Task: estimate the r2SCAN+rVV10 result for YMn3AlGa3O12 (space group R-3, No. 148) (remark: not the ground state).
Answer: hole effective mass mh* harmonically averaged over directions 3.608 m_0, largest single-site spin moment (m_max) 3.457 μ_B and mixing energy relative to YMn3Al4O12 and YMn3Ga4O12 in the Im-3 structure 2.667 meV per atom

Q: What does optPBE-vdW give for the (10-10) FeB2 surface (space group P63/mmc, No. 194) (9.6 Å film)?
A: The computed band gap is 0.00 eV.

Task: estimate the MACE-MPA-0 (machine-learned potential) result for Hf6C3O2 (space group C2/m, No. 12).
Answer: Debye temperature derived from elastic moduli 404.7 K

Q: What does r2SCAN meta-GGA give for the Li_Ti defect (6-fold site) in α-Ti3C2Si (16.7% Li)?
A: The D(E) averaged from about 0.4 eV below to about 0.4 eV above EF is 0.315 states/eV per atom.

Task: estimate the GGA-PBEsol result for the Mo_Cr defect in Cr2Hf2C3 (space group P-1, No. 2) (1 in 10).
Answer: D(E) averaged from about 0.4 eV below to about 0.4 eV above EF 0.554 states/eV per atom

Q: What does r2SCAN+SOC give for the (010) PbSnS2 surface (space group C2/m, No. 12) (4.1 Å film)?
A: The ionization potential (IP) is 4.97 eV.

Task: estimate the r2SCAN+rVV10 result for Co3Sn4 (space group R-3m, No. 166).
Answer: ΔHf 0.10 eV atom⁻¹

Task: estimate the DFT-LDA result for the (110) In3Ga2Te5 surface (space group I4/mmm, No. 139) (12.1 Å film).
Answer: vacuum work function 4.79 eV

Task: estimate the GGA-PBEsol result for KLi2AgI4 (space group Aem2, No. 39).
Answer: volume per atom 37.2 Å3/atom

Task: estimate the HSE06 hybrid DFT result for the V_Se^× defect (6-fold site) in Cs2ZrSe3 (space group Cmcm, No. 63) (24-atom cell).
Answer: computed widest band gap in the vicinity of the Fermi level 2.081 eV and computed E_LUMO − E_HOMO 0.841 eV

Task: estimate the HSE06 hybrid DFT result for the V_Ra^× defect in RaAg2SnSe4 (space group I222, No. 23) (32-atom cell).
Answer: computed widest band gap in the vicinity of the Fermi level 1.080 eV and computed E_LUMO − E_HOMO 0.000 eV

Task: estimate the r2SCAN meta-GGA result for the (010) NbCoB2 surface (space group Pnma, No. 62) (6.3 Å film).
Answer: D(E) averaged from about 0.2 eV below to about 0.2 eV above EF 0.547 states/eV per atom

Q: What does vdW-DF3-opt1 give for the Ag_Sn defect in D019 Ti3Sn (25% Ag) (remark: doubtful: the average over energy may be far from the value at the Fermi level itself, and can even change the other way)?
A: The D(E) averaged from about 0.4 eV below to about 0.4 eV above EF is 1.263 states/eV per atom.

Task: estimate the SevenNet-l3i5 (machine-learned potential) result for BaVSn2F8 (space group P-1, No. 2).
Answer: B0 24 GPa

Task: estimate the PET-MAD-S 1.6 (machine-learned potential) result for the Cu_Ga defect in LaGaGe (space group P3m1, No. 156) (1 in 8).
Answer: substitution energy E_sub 0.08 eV

Q: What does r2SCAN meta-GGA give for the H_N defect in Ti2InN MAX phase (1 in 8)?
A: The substitution energy E_sub is 3.99 eV.

Task: estimate the r2SCAN+rVV10 result for the V_Co^× defect in LiZrCoGe (space group F-43m, No. 216) (32-atom cell, from the pure elements).
Answer: defect formation enthalpy ΔHf 2.10 eV

Q: What does GGA-PBEsol give for the (110) HfZr2Ti2N5 surface (space group I4mm, No. 107) (8.9 Å film)?
A: The surface energy is 1.53 J/m².

Q: What does HSE06 hybrid DFT give for Ba2ScAsO6 (space group Fm-3m)?
A: The computed widest band gap in the vicinity of the Fermi level is 4.782 eV and the computed E_LUMO − E_HOMO is 4.782 eV.

Q: What does PET-OMAD-S (machine-learned potential) give for the Ga_Sb defect in ScNi2Sb (space group Fm-3m, No. 225) (1 in 8)?
A: The substitution energy E_sub is -0.22 eV.

Q: What does GGA-PBEsol give for the As_Se defect (site 1 of 3) in Rb2Sb2SSe3 (space group P1, No. 1) (1 in 12)?
A: The total magnetic moment per cell is 1 μ_B and the largest single-site spin moment (m_max) is 0.263 μ_B.

Task: estimate the MACE-MPA-0 (machine-learned potential) result for V2Pt3Pd (space group Cmmm, No. 65).
Answer: B0 224 GPa

Q: What does vdW-DF2 give for the (11-20) Ru2Rh2Co3 surface (space group R3m, No. 160) (6.5 Å film)?
A: The net magnetic moment μ is 0.83 Bohr magnetons per atom.

Q: What does GGA-PBEsol give for SrIn2N2 (space group P63/mmc, No. 194)?
A: The computed widest band gap in the vicinity of the Fermi level is 0.306 eV and the computed E_LUMO − E_HOMO is 0.306 eV.